DFT results

BaLiIn₃ (No. 119) (at the lattice parameters of BaZnIn₃) was studied in PBEsol, where its mean density of states in a window of roughly ±0.2 eV centred on EF equals 0.441 states/eV per atom.

Within MGGAC, Zn₂Cu (No. 129) (-1.2% (001) biaxial strain) is found to have a mean density of states in a window of roughly ±0.2 eV centred on EF of 0.207 states/eV per atom.

Within LDA, Sc2Co2MnFeGe4 (C222) (remark: not the ground state) is found to have a mean density of states in a window of roughly ±0.2 eV centred on EF of 0.790 states/eV per atom, an electron spin polarization in an energy window around EF of -30.93 % and a max. atomic spin moment ms of 1.478 Bohr magnetons.

Within r2SCAN+rVV10, NiCu₃Ag₂ (No. 164) is found to have a mean density of states in a window of roughly ±0.2 eV centred on EF of 0.442 states/eV per atom.

ZrRh₂Cu (No. 225) was studied in optB86b-vdW, where its mean density of states in a window of roughly ±0.2 eV centred on EF equals 0.879 states/eV per atom and its avg. Fermi velocity vF equals 2.705 10⁵ m/s.

TiV₂Ir (No. 131) was studied in r2SCAN, where its mean density of states in a window of roughly ±0.2 eV centred on EF equals 0.794 states/eV per atom.

Ti₄N (No. 65) was studied in TPSS, where its mean density of states in a window of roughly ±0.2 eV centred on EF equals 0.699 states/eV per atom.

Within r2SCAN+SOC, MgTaIr2 (I4/mmm) is found to have a mean density of states in a window of roughly ±0.2 eV centred on EF of 0.231 states/eV per atom and an avg. Fermi velocity vF of 7.609 10⁵ m/s.